When the reaction 50/3 CuAl2(s) + [Cu(Me-amd)]2(g) → 8/3 Al4C3(s) + 56/3 CuAl(s) + 4 AlN(s) + 9 H2(g) (Me-amd: N,N'-dimethylacetamidinate) is calculated with rev-vdW-DF2 (remark: this method missed its lab check, putting depositions too far uphill), the electronic energy change of the reaction, ΔE is -14.93 eV, the free energy change of the reaction at 200 °C, 1 bar of each gas is -19.99 eV, the free energy change of the reaction at 300 °C, 1 bar of each gas is -20.60 eV and the free energy change of the reaction at 400 °C, 1 bar of each gas is -21.22 eV.

When the reaction Rh(acac)3(g) + 15/2 H2(g) → Rh(s) + 6 CO(g) + 9 CH4(g) (acac: acetylacetonate) is calculated with rev-vdW-DF2 (remark: this method missed its lab check, putting depositions too far uphill), the electronic energy change of the reaction, ΔE is -0.21 eV, the free energy change of the reaction at 200 °C, 1 bar of each gas is -5.34 eV, the free energy change of the reaction at 300 °C, 1 bar of each gas is -6.47 eV and the free energy change of the reaction at 400 °C, 1 bar of each gas is -7.57 eV.

We ran r²SCAN+rVV10//rev-vdW-DF2 on the reaction Ni(dmap)2(g) + 2 SiH3Cl(g) → NiSi2(s) + CH3N(CH3)CH2C(CH3)O(g) + CH3CHCH2(g) + CH3NCH2(g) + 2 H2(g) + 2 HCl(g) + H2O(g) (dmap: 1-dimethylamino-2-propoxide) (remark: this method missed its lab check, putting depositions too far uphill) and found that its electronic energy change of the reaction, ΔE is 2.09 eV, its free energy change of the reaction at 200 °C, 1 bar of each gas is -2.13 eV, its free energy change of the reaction at 300 °C, 1 bar of each gas is -2.92 eV and its free energy change of the reaction at 400 °C, 1 bar of each gas is -3.72 eV.

When the reaction MoO2(acac)2(g) + 1/2 CH3OH(g) → Mo(s) + 4 CH3CHO(g) + 5/2 CO(g) (acac: acetylacetonate) is calculated with rev-vdW-DF2 (remark: this method missed its lab check, putting depositions too far uphill), the electronic energy change of the reaction, ΔE is 6.21 eV, the free energy change of the reaction at 200 °C, 1 bar of each gas is 1.73 eV, the free energy change of the reaction at 300 °C, 1 bar of each gas is 0.90 eV and the free energy change of the reaction at 400 °C, 1 bar of each gas is 0.07 eV.